Computed values

r2SCAN+U gives a (011) slab of Ca<sub>2</sub>NiTeO<sub>6</sub> (P2<sub>1</sub>/c, #14) an ionization potential (IP) of 5.4 eV.
r2SCAN predicts that Ca4Co3C5 (P-1) has a ρ of 3.48 g/cm³, a formation energy with respect to competing phases of 60 meV/atom and an E<sub>coh</sub> per atom of 5.18 eV/atom.
r2SCAN+U, for one domain at 0 K gives La3FeO6 (Cmc21) a magnitude of the longitudinal piezoelectric coefficient d<sub>33</sub> along c of 1.0 pC/N.
HSE06 predicts that Zr<sub>7</sub>O<sub>11</sub>N<sub>2</sub> (P1, #1) has a formation energy of -3.2 eV/atom.
r2SCAN predicts that a (10-10) slab of Zr<sub>2</sub>P (P-62m, #189) has an E<sub>vac</sub> − E<sub>F</sub> of 3.8 eV.
r2SCAN predicts that ditantalum boride (Ta<sub>2</sub>B) (I4/mcm, #140) has a ρ of 15.22 g/cm³, a formation energy with respect to competing phases of 32 meV/atom, an E<sub>coh</sub> per atom of 7.91 eV/atom and a Fermi-level density of states of 0.44 per eV per atom. When Ta2B (I4/mcm) is measured, the density is 15.21 g/cm³ (tetragonal, theoretical density).
r2SCAN gives Cu<sub>2</sub>SiTe<sub>3</sub> (Imm2, #44) a ρ of 5.72 g/cm³, a formation energy with respect to competing phases of 25 meV/atom, an E<sub>coh</sub> per atom of 3.32 eV/atom and a Fermi-level density of states of 0.12 per eV per atom. Experimentally, Cu2SiTe3 (phase not stated) has a density of 5.47 g/cm³.
r2SCAN predicts that the (111) surface of Sc2Rh3Ge5 (Cmc21) has a surface formation energy of 1.3 J/m^2.
Boltzmann equation in r2SCAN+U predicts that MnVO<sub>4</sub> (Cmcm, #63) (temperature: 300) (remark: without scattering by spins) has an average lattice thermal conductivity at 300 K (r2SCAN+U) of 6.90 W/(m·K), a smallest principal value of the lattice thermal conductivity tensor at 300 K from the Boltzmann transport equation with r²SCAN+U of 5.54 W/(m·K) and a r2SCAN+U Boltzmann-transport phonon thermal conductivity anisotropy factor (highest/lowest direction) at T = 300 K of 1.37.
r2SCAN+U+rVV10 gives Ni<sub>2</sub>Mn<sub>3</sub>O<sub>8</sub> (P6<sub>3</sub>mc, #186) a formation energy of -1.6 eV/atom.
r2SCAN+D4 gives a (100) slab of GeSiSe<sub>3</sub> (P2<sub>1</sub>/c, #14) an ionization potential (IP) of 5.6 eV.
r2SCAN+U gives Li<sub>4</sub>V<sub>7</sub>O<sub>12</sub> (P-1, #2) a V/N of 9 Å³ per atom.